Calculated properties

Calculations on the cubic MnFe2Ga(1 1 0) surface (Fm-3m) (7.9 Å film) with LDA (remark: not the ground state) yield a work function of 4.86 eV.
Calculations on a thin (100)-oriented layer of V2WSi2 (about 10 Å thick (on the ordered crystal's own axes), with Ta for the outermost V) with MS0 yield a work function of 4.33 eV.
Calculations on the orthorhombic CuZn3Ga(0 1 0) surface (Cmcm) (23.0 Å film) with HSE06 (remark: doubtful) yield a work function of 3.92 eV.
With LDA, we obtain for the cubic Ni2As(1 1 1) surface (Fm-3m) (9.3 Å film) a work function of 4.88 eV.
Calculations on the tetragonal V3Ni2(1 1 0) surface (I4/mmm) (5.3 Å film) with r²SCAN yield a work function of 4.29 eV.
Calculations on the rhombohedral YSc2N(11-20) surface (R-3m) (9.7 Å film) with r²SCAN yield a work function of 3.13 eV.
With HSE06, we obtain for a thin (101)-oriented layer of Ag2Cu3 (about 8 Å thick, with In for the outermost Ag) (remark: doubtful) a work function of 4.07 eV.
With HSE06, we obtain for the tetragonal Cu2SiSe4(1 0 1) surface (I-42m) (4.7 Å film) a work function of 6.06 eV.